DFT results

An ordered monolayer of the carboxylic acid C7H5F9O2 (R-COOH → RCOO* + ½ H2, R = 1H,1H,2H,2H-perfluorohexyl) on bare Cu(111) (3.64 molecules per nm², 2 per cell) was studied in optB88-vdW on rev-vdW-DF2 geometries (remark: not checked against measurements; noisy by about 0.05 eV), where its Φ_bare equals 5.06 eV.